Computed values

Task: estimate the hybrid DFT (HSE06) result for LuCo₂Ge₂ (I4/mmm) (uniaxial strain ∥ [001]: +3%, transverse dimensions constant).
Answer: computed band gap 0.00 eV